{"compound": "Al3Mo2Mn", "space_group": "Cmmm", "method": "PBEsol", "remark": "not the ground state", "magnetic moment [μ_B/atom]": 0.0}
{"compound": "GaCoMg", "space_group": "I4mm", "system": "on the lattice of MgRuGa", "method": "PBEsol+SOC", "magnetic moment [μ_B/atom]": 0.2}
{"compound": "TiY3O", "space_group": "Pm-3m", "method": "PBEsol", "magnetic moment [μ_B/atom]": 0.2}
{"compound": "SrRu3Ga2", "space_group": "P6/mmm", "method": "LDA", "magnetic moment [μ_B/atom]": 0.0}